Calculated properties

monoclinic LiAg2Br3 (Cc) / r2SCAN+rVV10 / electron effective mass along a direction 7° from the reciprocal axis c* 0.32 m₀ / electron effective mass along b 0.33 m₀ / electron effective mass in a direction tilted 7 degrees from the a axis 0.34 m₀
Cu3NiSe4 (I-42m) / r2SCAN / ΔEf -0.2 eV/atom
tetragonal Sr2Pd3Sn4Bi (P-4m2) / r2SCAN / reflectivity at 450 nm 49 % / reflectivity at 550 nm 53 % / reflectivity at 633 nm 57 % / reflectivity at 650 nm 58 %
Rb2Pu(BO3)2 (R-3m) / r2SCAN+U / computed minimum direct energy gap 1.52 eV / computed band gap including spin-orbit coupling 1.49 eV
rhombohedral CuS2 (R-3m) / r2SCAN / volume-specific absorption cross-section σ_abs/V of a small sphere in H₂O (400–700 nm) 31 μm²/μm³ / volume-specific absorption cross-section σ_abs/V of a small sphere in H₂O (700–1350 nm) 13 μm²/μm³
tetragonal ZnGaAlSe4 (I-4) / r2SCAN / stiffness matrix element C16 0.5 GPa
tetragonal MnCoGe (P4/nmm) / r2SCAN / electric field gradient (EFG) Vzz at manganese nuclei -3.33 ×10²¹ V/m² / asymmetry parameter of the electric field gradient at Mn 0.00 / Mn quadrupolar coupling magnitude 26.6 MHz / highest zero-field quadrupole resonance frequency of the Mn nuclei 7.98 MHz / electric field gradient (EFG) Vzz at cobalt nuclei -0.93 ×10²¹ V/m² / asymmetry parameter of the electric field gradient at Co 0.00
CsFeP2O7 (P21/c) / r2SCAN+U / electric field gradient (EFG) Vzz at cesium nuclei -8.28 ×10²¹ V/m² / asymmetry parameter of the electric field gradient at Cs 0.96 / Cs quadrupolar coupling magnitude 0.686 MHz / highest zero-field quadrupole resonance frequency of the Cs nuclei 0.132 MHz / electric field gradient (EFG) Vzz at iron nuclei -0.88 ×10²¹ V/m² / asymmetry parameter of the electric field gradient at Fe 0.22
orthorhombic Ni2Pt5Si (Pbam) / r2SCAN / mean atoms-in-molecules (AIM) charge on Ni 0.52 e / mean atoms-in-molecules (AIM) charge on Pt -0.50 e / mean atoms-in-molecules (AIM) charge on Si 1.48 e
La2NiPdGe2 (P-6m2) / r2SCAN / reflectivity at 450 nm 38 % / reflectivity at 550 nm 39 % / reflectivity at 633 nm 51 % / reflectivity at 650 nm 54 %
hexagonal Nd3MnAlS7 (P6_3) / r2SCAN / separation of the two highest valence bands in the VBM spin channel 0.00 eV
monoclinic Ba2Pd2Au (C2/m) / r2SCAN / reflectivity at 450 nm 41 % / reflectivity at 550 nm 39 % / reflectivity at 633 nm 41 % / reflectivity at 650 nm 42 %
triclinic KHgRu2O8 (P-1) / HSE06 / computed minimum direct energy gap 0.62 eV
K2GeVF6 (P-1) / r2SCAN+U / average electron effective mass 1.20 m₀
Sc5FeCu4 (P4/mmm) / r2SCAN / λ at the reflectance dip 460 nm / dip reflectivity R_dip 33 %
Zn2PtO4 (P4322) / r2SCAN / mn* parallel to the (001) plane 0.70 m₀ / electron effective mass along c 11 m₀